First-principles data

optB88-vdW predicts that In3AlN4 in Cm has an electron effective mass m* of 0.06 mₑ. PBE+D3(BJ) gives Ga<sub>3</sub>LuO<sub>6</sub> in Cm an electron effective mass m* of 0.26 mₑ. r2SCAN gives YInAlGaO6 in R3 (+0.5% biaxial strain in the (0001) plane) an electron effective mass m* of 0.35 mₑ. PBE+D3(BJ) predicts that ordered W<sub>0.5</sub>Mo<sub>0.5</sub>S<sub>2</sub> in R3m (under uniaxial strain of +3% in the [1-100] direction) has an electron effective mass m* of 0.65 mₑ. LDA predicts that Cu2InGaO4 in Imm2 has an electron effective mass m* of 0.46 mₑ. r2SCAN+rVV10 gives Mg<sub>3</sub>H<sub>4</sub>O<sub>5</sub> in P-3m1 (under uniaxial strain of +2% in the [1-100] direction) an electron effective mass m* of 0.45 mₑ. PBEsol predicts that ordered Na<sub>0.5</sub>Li<sub>0.5</sub>NbO<sub>3</sub> in R3 has an electron effective mass m* of 1.20 mₑ. r2SCAN gives a freestanding sheet of MoS<sub>2</sub> (in-plane ε<sub>xx</sub> = ε<sub>yy</sub> = +2.4%) an electron effective mass m* of 0.38 mₑ. PBE gives Mg4SSe2Te in Pm an electron effective mass m* of 0.21 mₑ. PBE+D3(BJ) gives In2GeSiO7 in Cm (-0.75% uniaxial strain along [100]) an electron effective mass m* of 0.30 mₑ. PBE+D3(BJ) gives Bi<sub>3</sub>AsSe<sub>3</sub>Te<sub>3</sub> in R3m (remark: doubtful: the gap is so narrow that the bands may be inverted) an electron effective mass m* of 0.08 mₑ. PBEsol gives Al2ZrO5 in Cmcm (+3% biaxial strain in the (001) plane, other dimensions held) an electron effective mass m* of 0.45 mₑ. PBE+D3(BJ) gives ordered AgCl<sub>0.25</sub>I<sub>0.75</sub> in P3m1 an electron effective mass m* of 0.24 mₑ. r2SCAN gives Sn2ZrTiO6 in Pmm2 (remark: doubtful) an electron effective mass m* of 1.47 mₑ. PBE gives ordered LiTa<sub>0.5</sub>Nb<sub>0.5</sub>O<sub>3</sub> in R-3 (+2.4% strain along the [1-100] axis, no transverse cell relaxation) (remark: doubtful) an electron effective mass m* of 0.62 mₑ. PBEsol predicts that Li2PtF6 in P42/mnm (remark: doubtful) has an electron effective mass m* of 2.16 mₑ. LDA predicts that TlAlCdTe<sub>4</sub> in I-4 (cell parameters taken from CdAlInTe<sub>4</sub>) (remark: doubtful) has an electron effective mass m* of 0.39 mₑ. LDA gives AgNaCl<sub>2</sub> in P-3m1 (under biaxial strain of -2.25% in the (0001) plane, other dimensions fixed) an electron effective mass m* of 0.37 mₑ. PBEsol gives TiAl<sub>2</sub>O<sub>5</sub> in Cmc2<sub>1</sub> (+3% strain along the [010] axis, no transverse cell relaxation) (remark: doubtful) an electron effective mass m* of 4.52 mₑ. rev-vdW-DF2 predicts that Hf<sub>2</sub>ZrS<sub>6</sub> in P-3m1 has an electron effective mass m* of 0.62 mₑ. r2SCAN+rVV10 predicts that Mg2YVO6 in Cc, no. 9 (remark: doubtful) has an electron effective mass m* of 5.94 mₑ. PBE+D3(BJ) predicts that W2S3Te in Imm2 has an electron effective mass m* of 0.44 mₑ. PBE+D3(BJ) gives AgSbBr<sub>4</sub> in P3m1 an electron effective mass m* of 2.17 mₑ. PBEsol predicts that Pb2ScTaO6 in P4/mmm (remark: doubtful) has an electron effective mass m* of 0.44 mₑ.